Relaxed structures from a DFT study of Pb on Si's site at the perfect 60° dislocation in Si (Fd-3m)

They can include metastable forms and reference structures, such as a clean host or a free molecule. Learned potentials proposed many of the starting structures, and made any amorphous part.

The defect in the dipole's cell (PbSi575), relaxed in r2SCAN:
576
Lattice="18.2425 -18.9558 -1.0481 21.6862 18.9558 0.6063 0 0 15.3992" pbc="T T T"
Si 23.826 -0.41 -0.183
Si 25.962 0.441 -0.193
Si 17.627 -2.767 -0.061
Si 19.821 -16.201 0.008
Si 22.106 -15.402 0.021
Si 22.259 -5.928 0.049
Si 15.477 -3.602 0.007
Si 22.106 -3.563 -0.034
Si 24.315 -2.745 -0.015
Si 15.48 -15.432 0.064
Si 15.636 -13.081 0.133
Si 22.272 -13.034 0.07
Si 17.841 -12.251 0.087
Si 24.546 -12.272 0.111
Si 17.889 -9.892 0.106
Si 24.591 -9.877 0.108
Si 20.1 -9.087 0.081
Si 13.5 -6.834 0.144
Si 20.048 -6.725 0.05
Si 26.841 -6.651 0.122
Si 15.642 -5.953 0.086
Si 29.093 -3.304 0.14
Si 11.3 -3.181 0.142
Si 13.542 -9.152 0.173
Si 26.846 -9.076 0.167
Si 29.093 -5.758 0.185
Si 11.344 -9.88 0.341
Si 31.535 -2.631 0.349
Si 10.893 -0.933 0.331
Si 32.227 -0.322 0.444
Si 9.13 -6.142 0.481
Si 38.793 -0.425 0.509
Si 34.501 0.402 0.513
Si 6.915 -6.782 0.603
Si 9.145 -3.856 0.586
Si 34.946 2.736 0.727
Si 5.005 -2.731 0.754
Si 30.793 3.844 0.895
Si 33.025 6.77 0.878
Si 5.442 -0.4 0.968
Si 7.715 0.314 1.038
Si 1.144 0.412 0.972
Si 30.81 6.129 1
Si 8.402 2.622 1.133
Si 28.604 9.867 1.14
Si 29.044 0.917 1.15
Si 28.638 3.165 1.339
Si 10.842 3.289 1.341
Si 10.841 5.743 1.296
Si 26.442 6.819 1.336
Si 13.083 9.061 1.314
Si 26.406 9.137 1.308
Si 24.331 13.104 1.347
Si 17.649 5.863 1.433
Si 24.302 5.931 1.395
Si 19.897 6.48 1.436
Si 13.094 6.634 1.359
Pb 19.838 9.066 1.399
Si 15.339 9.867 1.373
Si 22.258 9.957 1.37
Si 15.383 12.261 1.37
Si 22.132 12.288 1.393
Si 17.657 13.02 1.41
Si 24.476 15.446 1.417
Si 15.604 2.696 1.495
Si 22.314 2.735 1.542
Si 17.806 3.509 1.515
Si 24.461 3.578 1.475
Si 17.828 15.391 1.46
Si 20.115 16.188 1.473
Si 13.969 -0.472 1.675
Si 20.54 -0.418 1.727
Si 16.106 0.366 1.663
Si 22.719 0.395 1.734
Si 27.184 -0.294 1.755
Si 18.756 -15.399 1.944
Si 18.756 -3.572 1.88
Si 25.544 -3.501 1.943
Si 14.373 -2.819 1.927
Si 20.94 -2.765 1.869
Si 16.519 -16.237 1.967
Si 18.928 -13.04 2.001
Si 21.166 -12.239 1.996
Si 21.217 -9.872 2.005
Si 16.796 -9.099 2.036
Si 23.455 -9.082 2.022
Si 16.738 -6.746 2.012
Si 23.418 -6.703 1.985
Si 18.922 -5.931 1.967
Si 25.653 -5.886 2.023
Si 12.361 -3.914 2.046
Si 27.784 -2.608 2
Si 14.576 -12.262 2.066
Si 14.613 -9.926 2.094
Si 27.969 -9.923 2.111
Si 30.224 -6.619 2.136
Si 12.435 -6.194 2.122
Si 32.513 -5.878 2.245
Si 10.241 -9.163 2.305
Si 32.635 -3.491 2.281
Si 34.983 -2.756 2.346
Si 31.167 0.715 2.265
Si 10.23 -6.864 2.366
Si 35.497 -0.426 2.434
Si 8.128 -2.95 2.547
Si 37.768 0.382 2.453
Si 5.87 -5.96 2.553
Si 5.942 -3.634 2.648
Si 33.954 3.617 2.668
Si 10.847 -0.9 2.776
Si 31.751 2.939 2.761
Si 34.055 5.946 2.774
Si 2.188 -0.395 2.898
Si 4.478 0.407 2.937
Si 8.57 -0.669 2.959
Si 4.952 2.744 2.994
Si 29.718 6.829 2.976
Si 29.704 9.131 3.037
Si 7.298 3.465 3.06
Si 7.418 5.855 3.093
Si 27.552 6.049 3.243
Si 9.707 6.597 3.197
Si 11.955 9.902 3.221
Si 25.348 9.937 3.247
Si 12.148 2.621 3.323
Si 14.285 5.874 3.306
Si 16.522 6.689 3.349
Si 23.194 6.725 3.314
Si 16.433 9.074 3.337
Si 23.186 9.085 3.317
Si 25.35 12.266 3.26
Si 21.014 13.03 3.334
Si 25.56 2.795 3.419
Si 14.394 3.489 3.385
Si 27.645 3.724 3.371
Si 21.027 5.861 3.393
Si 18.753 12.272 3.362
Si 21.188 15.392 3.389
Si 23.434 16.224 3.371
Si 12.69 0.302 3.503
Si 18.991 2.738 3.463
Si 21.19 3.515 3.468
Si 18.614 9.933 3.499
Si 17.221 -0.432 3.632
Si 19.384 0.392 3.624
Si 23.929 -0.397 3.683
Si 26.094 0.487 3.684
Si 22.109 -3.557 3.815
Si 17.634 -2.773 3.796
Si 24.325 -2.744 3.838
Si 19.82 -16.196 3.859
Si 15.465 -15.431 3.9
Si 22.103 -15.394 3.871
Si 22.27 -13.029 3.919
Si 17.84 -12.252 3.934
Si 20.099 -9.086 3.928
Si 20.049 -6.722 3.896
Si 15.641 -5.96 3.942
Si 22.262 -5.924 3.896
Si 15.488 -3.606 3.852
Si 11.223 -3 3.856
Si 15.63 -13.077 3.971
Si 24.543 -12.268 3.958
Si 17.889 -9.892 3.953
Si 24.589 -9.875 3.956
Si 26.843 -9.077 4.015
Si 13.513 -6.874 4.049
Si 26.836 -6.652 3.97
Si 29.085 -5.762 4.031
Si 29.077 -3.311 3.981
Si 13.546 -9.184 4.053
Si 11.341 -9.904 4.197
Si 31.501 -2.636 4.188
Si 32.056 -0.3 4.205
Si 9.141 -6.095 4.32
Si 34.4 0.414 4.322
Si 6.928 -6.754 4.446
Si 9.138 -3.797 4.412
Si 38.804 -0.427 4.365
Si 5.017 -2.746 4.621
Si 34.922 2.738 4.559
Si 33.015 6.745 4.735
Si 1.132 0.421 4.817
Si 30.801 3.785 4.77
Si 5.535 -0.422 4.858
Si 30.802 6.084 4.863
Si 7.88 0.289 4.976
Si 8.431 2.624 4.994
Si 28.623 9.893 4.992
Si 26.429 6.858 5.133
Si 26.424 9.169 5.144
Si 10.854 3.295 5.2
Si 10.844 5.745 5.151
Si 24.298 5.944 5.238
Si 13.093 6.634 5.212
Si 13.06 9.06 5.177
Si 15.304 9.861 5.244
Si 22.049 9.883 5.224
Si 22.1 12.243 5.249
Si 15.383 12.257 5.227
Si 24.312 13.067 5.21
Si 15.611 2.721 5.343
Si 28.716 2.985 5.325
Si 24.45 3.586 5.33
Si 17.671 5.903 5.288
Si 19.883 6.703 5.284
Si 19.834 9.073 5.296
Si 17.65 13.053 5.281
Si 17.824 15.409 5.324
Si 24.474 15.421 5.281
Si 20.115 16.19 5.324
Si 22.312 2.727 5.4
Si 17.827 3.535 5.366
Si 13.844 -0.505 5.498
Si 16.011 0.373 5.498
Si 20.552 -0.42 5.559
Si 22.722 0.391 5.558
Si 18.761 -3.575 5.734
Si 20.943 -2.766 5.72
Si 27.247 -0.32 5.679
Si 16.504 -16.23 5.811
Si 18.748 -15.401 5.793
Si 21.163 -12.242 5.847
Si 23.413 -6.707 5.836
Si 18.93 -5.932 5.818
Si 12.294 -3.739 5.81
Si 25.54 -3.511 5.796
Si 14.38 -2.813 5.764
Si 18.923 -13.042 5.851
Si 14.594 -12.275 5.922
Si 21.213 -9.874 5.856
Si 16.803 -9.097 5.886
Si 23.45 -9.087 5.872
Si 16.747 -6.743 5.862
Si 12.39 -6.064 5.939
Si 25.648 -5.893 5.875
Si 27.785 -2.639 5.859
Si 14.632 -9.95 5.954
Si 27.96 -9.919 5.964
Si 30.221 -6.612 5.985
Si 10.251 -9.144 6.148
Si 32.509 -5.865 6.091
Si 32.632 -3.473 6.123
Si 10.225 -6.842 6.206
Si 34.975 -2.735 6.196
Si 35.455 -0.403 6.249
Si 31.369 0.659 6.222
Si 37.747 0.389 6.285
Si 5.885 -5.957 6.407
Si 8.187 -2.95 6.421
Si 29.091 0.884 6.405
Si 5.983 -3.627 6.512
Si 33.998 3.628 6.531
Si 31.813 2.939 6.633
Si 34.073 5.953 6.628
Si 2.168 -0.393 6.728
Si 4.438 0.417 6.746
Si 4.949 2.747 6.835
Si 29.71 6.849 6.816
Si 8.77 -0.726 6.916
Si 7.297 3.478 6.9
Si 7.415 5.864 6.938
Si 29.716 9.149 6.883
Si 9.704 6.603 7.046
Si 27.575 3.893 7.136
Si 27.504 6.175 7.06
Si 23.145 9.086 7.142
Si 11.942 9.908 7.077
Si 25.331 9.913 7.087
Si 25.365 12.25 7.115
Si 12.151 2.591 7.181
Si 14.392 3.482 7.237
Si 14.28 5.868 7.159
Si 21.015 5.913 7.213
Si 16.514 6.686 7.197
Si 23.199 6.731 7.168
Si 16.473 9.067 7.16
Si 18.714 9.86 7.199
Si 18.766 12.231 7.186
Si 21.007 13.029 7.181
Si 21.18 15.389 7.237
Si 23.418 16.226 7.213
Si 18.998 2.744 7.313
Si 25.562 2.794 7.256
Si 21.182 3.55 7.301
Si 17.222 -0.421 7.446
Si 12.754 0.278 7.426
Si 23.827 -0.412 7.523
Si 19.399 0.397 7.454
Si 25.962 0.443 7.508
Si 17.628 -2.763 7.639
Si 19.819 -16.2 7.707
Si 22.105 -15.403 7.721
Si 22.259 -5.928 7.749
Si 15.479 -3.598 7.707
Si 22.106 -3.563 7.666
Si 24.316 -2.746 7.688
Si 15.481 -15.429 7.764
Si 15.636 -13.079 7.833
Si 22.27 -13.035 7.77
Si 24.543 -12.272 7.811
Si 17.842 -12.25 7.787
Si 17.89 -9.891 7.805
Si 24.583 -9.878 7.808
Si 20.1 -9.087 7.781
Si 13.503 -6.832 7.844
Si 20.048 -6.724 7.75
Si 26.837 -6.651 7.82
Si 15.643 -5.95 7.786
Si 29.09 -3.302 7.839
Si 11.3 -3.179 7.842
Si 13.548 -9.15 7.874
Si 26.835 -9.077 7.866
Si 29.088 -5.756 7.885
Si 11.352 -9.88 8.041
Si 31.53 -2.627 8.048
Si 10.893 -0.931 8.03
Si 32.226 -0.318 8.143
Si 9.131 -6.141 8.181
Si 38.792 -0.422 8.209
Si 34.498 0.415 8.213
Si 6.916 -6.783 8.303
Si 9.145 -3.856 8.286
Si 34.945 2.745 8.427
Si 4.99 -2.746 8.454
Si 30.795 3.843 8.594
Si 33.027 6.771 8.578
Si 5.434 -0.411 8.667
Si 7.709 0.309 8.737
Si 1.143 0.413 8.671
Si 30.812 6.128 8.699
Si 29.045 0.916 8.85
Si 8.399 2.618 8.832
Si 28.602 9.868 8.84
Si 28.641 3.164 9.038
Si 10.841 3.288 9.041
Si 10.838 5.741 8.995
Si 26.438 6.819 9.036
Si 13.078 9.06 9.013
Si 26.401 9.137 9.008
Si 24.303 13.069 9.047
Si 17.676 5.911 9.132
Si 24.296 5.937 9.095
Si 13.09 6.634 9.059
Si 19.888 6.708 9.131
Si 19.837 9.073 9.1
Si 15.335 9.862 9.072
Si 22.049 9.879 9.074
Si 22.096 12.239 9.093
Si 15.385 12.259 9.069
Si 17.66 13.029 9.11
Si 24.457 15.42 9.116
Si 15.623 2.724 9.195
Si 22.311 2.745 9.242
Si 17.831 3.545 9.215
Si 24.46 3.584 9.174
Si 17.826 15.398 9.16
Si 20.114 16.192 9.173
Si 13.977 -0.458 9.374
Si 20.541 -0.416 9.427
Si 16.115 0.387 9.363
Si 22.718 0.401 9.435
Si 27.185 -0.293 9.455
Si 18.755 -15.398 9.644
Si 18.757 -3.57 9.58
Si 25.545 -3.505 9.642
Si 14.378 -2.808 9.626
Si 20.941 -2.763 9.569
Si 16.519 -16.235 9.667
Si 18.927 -13.039 9.701
Si 21.166 -12.239 9.696
Si 21.216 -9.872 9.706
Si 16.798 -9.098 9.737
Si 23.452 -9.083 9.723
Si 16.739 -6.745 9.712
Si 23.418 -6.703 9.685
Si 18.922 -5.93 9.667
Si 25.652 -5.888 9.723
Si 12.366 -3.907 9.745
Si 27.783 -2.608 9.7
Si 14.576 -12.261 9.767
Si 14.615 -9.925 9.796
Si 27.96 -9.924 9.806
Si 30.221 -6.618 9.832
Si 12.439 -6.189 9.821
Si 32.51 -5.875 9.939
Si 10.247 -9.162 10.001
Si 32.632 -3.487 9.978
Si 34.976 -2.741 10.036
Si 31.167 0.715 9.966
Si 10.234 -6.862 10.065
Si 35.495 -0.416 10.13
Si 8.126 -2.951 10.246
Si 37.767 0.385 10.152
Si 5.867 -5.962 10.25
Si 5.939 -3.636 10.347
Si 33.954 3.62 10.371
Si 10.847 -0.898 10.475
Si 31.751 2.939 10.461
Si 34.056 5.948 10.475
Si 2.188 -0.397 10.596
Si 4.477 0.405 10.635
Si 8.569 -0.669 10.658
Si 4.95 2.742 10.693
Si 29.719 6.828 10.674
Si 29.712 9.131 10.729
Si 7.297 3.463 10.759
Si 7.416 5.854 10.792
Si 27.552 6.048 10.941
Si 9.704 6.596 10.896
Si 11.942 9.903 10.911
Si 25.313 9.937 10.926
Si 12.149 2.623 11.021
Si 14.283 5.876 11.004
Si 16.518 6.692 11.042
Si 23.19 6.728 11.02
Si 16.475 9.072 11.005
Si 23.139 9.084 10.995
Si 18.717 9.863 11.001
Si 18.769 12.235 11.031
Si 25.347 12.263 10.957
Si 21.012 13.032 11.027
Si 25.56 2.796 11.116
Si 14.395 3.493 11.083
Si 21.177 3.553 11.146
Si 27.647 3.723 11.07
Si 21.007 5.914 11.064
Si 21.188 15.393 11.086
Si 23.432 16.221 11.07
Si 12.691 0.304 11.202
Si 18.994 2.745 11.161
Si 17.223 -0.426 11.33
Si 19.387 0.397 11.323
Si 23.932 -0.403 11.377
Si 26.094 0.487 11.383
Si 22.11 -3.558 11.515
Si 17.636 -2.769 11.495
Si 24.327 -2.748 11.535
Si 19.82 -16.196 11.558
Si 15.465 -15.431 11.6
Si 22.103 -15.394 11.569
Si 22.27 -13.029 11.619
Si 17.84 -12.252 11.635
Si 20.1 -9.087 11.63
Si 20.05 -6.722 11.596
Si 15.642 -5.957 11.641
Si 22.262 -5.925 11.597
Si 15.489 -3.603 11.551
Si 11.224 -2.998 11.555
Si 15.63 -13.077 11.671
Si 24.543 -12.268 11.658
Si 17.889 -9.892 11.654
Si 24.589 -9.876 11.656
Si 26.844 -9.078 11.715
Si 13.514 -6.872 11.748
Si 26.836 -6.653 11.67
Si 29.085 -5.762 11.73
Si 29.078 -3.312 11.68
Si 13.546 -9.183 11.753
Si 11.341 -9.903 11.897
Si 31.501 -2.636 11.887
Si 32.057 -0.301 11.905
Si 9.142 -6.095 12.017
Si 34.4 0.414 12.023
Si 6.929 -6.755 12.142
Si 9.139 -3.797 12.11
Si 38.804 -0.427 12.063
Si 5.016 -2.746 12.32
Si 34.922 2.738 12.261
Si 33.015 6.745 12.436
Si 1.132 0.421 12.515
Si 30.801 3.785 12.47
Si 5.535 -0.422 12.557
Si 30.802 6.084 12.562
Si 7.88 0.289 12.675
Si 8.431 2.625 12.692
Si 28.622 9.893 12.674
Si 10.844 5.745 12.849
Si 26.428 6.857 12.83
Si 26.424 9.169 12.811
Si 10.854 3.295 12.899
Si 24.298 5.942 12.939
Si 13.092 6.635 12.908
Si 13.06 9.061 12.851
Si 19.833 9.073 12.907
Si 15.303 9.862 12.903
Si 22.05 9.883 12.927
Si 22.1 12.243 12.942
Si 15.383 12.258 12.917
Si 17.65 13.053 12.941
Si 24.312 13.066 12.908
Si 15.611 2.721 13.042
Si 28.716 2.985 13.024
Si 24.45 3.585 13.028
Si 17.671 5.904 12.98
Si 19.883 6.703 12.985
Si 17.824 15.409 12.997
Si 24.473 15.421 12.98
Si 20.115 16.19 13.019
Si 22.312 2.725 13.07
Si 17.827 3.536 13.065
Si 13.844 -0.505 13.197
Si 16.01 0.373 13.197
Si 22.722 0.389 13.243
Si 20.552 -0.42 13.257
Si 18.761 -3.576 13.433
Si 20.944 -2.766 13.419
Si 27.248 -0.321 13.378
Si 16.504 -16.233 13.51
Si 18.748 -15.403 13.493
Si 21.163 -12.242 13.547
Si 23.415 -6.708 13.536
Si 18.93 -5.933 13.518
Si 12.293 -3.739 13.509
Si 25.541 -3.512 13.496
Si 14.38 -2.813 13.463
Si 18.923 -13.043 13.551
Si 14.594 -12.276 13.622
Si 21.214 -9.874 13.556
Si 16.801 -9.097 13.586
Si 23.452 -9.087 13.573
Si 16.747 -6.743 13.562
Si 12.389 -6.064 13.638
Si 25.649 -5.894 13.575
Si 27.786 -2.64 13.559
Si 14.63 -9.951 13.654
Si 27.97 -9.918 13.661
Si 30.224 -6.613 13.683
Si 10.244 -9.144 13.845
Si 32.512 -5.867 13.786
Si 32.635 -3.476 13.82
Si 10.223 -6.841 13.905
Si 34.982 -2.75 13.886
Si 35.458 -0.414 13.945
Si 31.369 0.657 13.923
Si 37.748 0.386 13.984
Si 5.889 -5.955 14.104
Si 8.19 -2.949 14.119
Si 29.091 0.884 14.105
Si 5.987 -3.624 14.21
Si 33.998 3.625 14.233
Si 31.812 2.939 14.334
Si 34.073 5.951 14.329
Si 2.167 -0.391 14.426
Si 4.438 0.419 14.445
Si 4.95 2.749 14.534
Si 29.709 6.85 14.514
Si 8.771 -0.725 14.615
Si 7.298 3.48 14.599
Si 7.417 5.866 14.637
Si 29.707 9.15 14.575
Si 9.707 6.604 14.745
Si 18.609 9.929 14.7
Si 27.573 3.893 14.834
Si 27.504 6.175 14.757
Si 16.427 9.068 14.827
Si 23.195 9.086 14.817
Si 11.957 9.907 14.768
Si 25.368 9.913 14.764
Si 25.37 12.253 14.811
Si 12.149 2.59 14.879
Si 14.389 3.478 14.936
Si 14.281 5.866 14.857
Si 21.033 5.862 14.887
Si 16.516 6.684 14.891
Si 23.202 6.727 14.873
Si 18.75 12.266 14.855
Si 21.009 13.026 14.874
Si 21.179 15.388 14.934
Si 23.418 16.227 14.912
Si 18.995 2.738 15.011
Si 25.562 2.791 14.953
Si 21.195 3.513 14.98
Si 17.22 -0.427 15.145
Si 12.753 0.275 15.125
Si 19.396 0.392 15.153
